Compound; Space group; Case; Theory; Remark; ∫(ρ↑ − ρ↓) dV over the atom's Voronoi cell [electrons]; Site-projected net spin of s character (PAW sphere) [electrons]; l = 1 component of the spin population in the atom's PAW sphere [electrons]; d-orbital spin population in the atom's PAW sphere [electrons]
3C-silicon carbide; F-43m; hydrogen-phosphorus pair (H(i)–P(Si)), 3C polytype, charge +1, spin 1/2, about C3v symmetry, nucleus: Si with 4 C at 1.87 to 1.92 Å, 3.15 Å from the atom with the most spin, mean of 6 alike; DFT-HSE06; this charge is never the stable one; 0.012; 0.001; 0.004; 0.002